Calculated properties

[PET-MAD-S 1.6 (machine-learned potential)] La2Pd6Zn (space group P-3m1, No. 164), neutral boron interstitial (B_i), vs. pure elements, 27 atoms/cell: formation energy = 0.79 eV
[r2SCAN meta-GGA] Mg4LaY (space group F-43m), Ca substituting for Y, 1 in 8: a-axis lattice constant = 8.683 Å, average bond length at the dopant site (16 nearest neighbors) = 3.667 Å, volume change per atom = 0.492 %
[r2SCAN meta-GGA] Sc5Co4Ga (space group P4/mmm, No. 123), (1 1 0) facet, 6.6 Å thick: average DOS within approximately ±0.2 eV of the Fermi level = 0.666 states/eV per atom, spin polarization near E_F = -16.30 %, maximum local spin moment = 1.493 Bohr magnetons
[HISS] Ti3PtSi4 (space group Pm, No. 6), neutral platinum monovacancy (V_Pt), calculated in a cell of 32 atoms: average DOS within approximately ±0.4 eV of the Fermi level = 0.377 states/eV per atom
[r²SCAN+rVV10] cadmium indate (space group I41/amd, No. 141), cadmium-site vanadium, sublattice concentration 1/4 (remark: doubtful: the moment doesn't fit the electron count, so bands are partly filled on this k-mesh): theoretical largest energy gap near the Fermi level = 1.648 eV, theoretical HOMO-LUMO gap = 0.000 eV
[DFT-LDA] Au2Ga5, (001) thin film, ~10 Å thick, indexed on the ordered crystal's axes, outermost Au replaced by Ag: E_vac − E_F = 4.38 eV
[r2SCAN meta-GGA] Cu8Ge (space group I4/mmm), (100) surface, 15.3 Å film: E_vac − E_F = 4.33 eV
[r2SCAN meta-GGA] Al2BP2As (space group P3m1, No. 156), neutral boron monovacancy (V_B), calculated in a cell of 54 atoms: total magnetic moment per cell = 1 Bohr magnetons, maximum local spin moment = 0.093 Bohr magnetons
[r2SCAN meta-GGA] Nb2WMo (space group P4/mmm, No. 123), neutral molybdenum monovacancy (V_Mo), calculated in a cell of 32 atoms: average DOS within approximately ±0.4 eV of the Fermi level = 0.716 states/eV per atom
[r2SCAN meta-GGA] Ba2AgAuSb2 (space group P-6m2, No. 187), antimony-site germanium (Ge_Sb) (next to 3 Ag), sublattice concentration 1/8: a-axis lattice constant = 4.778 Å, c lattice constant = 9.487 Å, average bond length at the dopant site (3 nearest neighbors) = 2.611 Å, volume change per atom = -0.948 %
[r2SCAN meta-GGA] CaIrSn3 (space group I4mm, No. 107), neutral hydrogen interstitial (H_i), vs. pure elements, 25 atoms/cell: formation energy = -0.03 eV
[r²SCAN-L] Ti2RhPtCu2Al2 (space group P-4m2, No. 115), neutral copper monovacancy (V_Cu) (site 2 of 2), vs. pure elements, 32 atoms/cell (remark: doubtful: it includes the strain energy of another functional's geometry): formation energy = 0.36 eV
[BEEF-vdW] Y6MoSb2 (space group P-62m, No. 189) (remark: doubtful: it includes the strain energy of another functional's geometry): formation enthalpy = -0.52 eV/atom
[r2SCAN meta-GGA] Ni3In (space group P63/mmc, No. 194), (0001) facet, 10.4 Å thick: surface energy per unit area = 1.61 J m-2
[GGA-PBEsol] Mo4Rh2AlNi (space group P4/mmm, No. 123): average DOS within approximately ±0.4 eV of the Fermi level = 0.767 states/eV per atom, formation energy referenced to the P4/mmm phases of Mo2RhAl and Mo2RhNi = -9.840 meV/atom
[HLE17] thortveitite (Sc2Si2O7) (space group C2/m): theoretical largest energy gap near the Fermi level = 4.531 eV, theoretical HOMO-LUMO gap = 4.531 eV
[r2SCAN meta-GGA] AgIn5 (space group I4/mcm, No. 140), indium-site cadmium (Cd_In) (9-fold site), sublattice concentration 1/20: ΔE_sub = -0.06 eV
[HSE06+D3(BJ)] HfZr2S3Se3 (space group Cm, No. 8), isolated sheet, layer count 2 (remark: doubtful): valence band maximum below the vacuum level = 6.31 eV
[r2SCAN meta-GGA] Cs2AgNbS4 (space group Fddd), (010) surface, 7.0 Å film: electron affinity (EA) = 2.32 eV
[r2SCAN meta-GGA] n = 2 Ruddlesden–Popper Sr3Ti2O7, strontium-site lead (Pb_Sr) (12-fold site), sublattice concentration 1/12: ΔE_sub = 4.68 eV
[M06-SX] RaB2SnO6 (space group R-3, No. 148): theoretical largest energy gap near the Fermi level = 6.095 eV, theoretical HOMO-LUMO gap = 6.095 eV
[r2SCAN meta-GGA] TiAl3-type TaPd3, tantalum-site nickel (Ni_Ta), sublattice concentration 1/9: average DOS within approximately ±0.4 eV of the Fermi level = 0.421 states/eV per atom, spin polarization near E_F = -1.43 %, total magnetic moment per cell = 1.773 Bohr magnetons, maximum local spin moment = 1.102 Bohr magnetons
[DFT-LDA] TiVNi2SiGe3 (space group C2/m): average DOS within approximately ±0.4 eV of the Fermi level = 0.653 states/eV per atom
[GGA-PBEsol] CaRhSi (space group P4/nmm, No. 129): lowest zone-centre optic mode frequency (negative when imaginary) = 163.2 cm⁻¹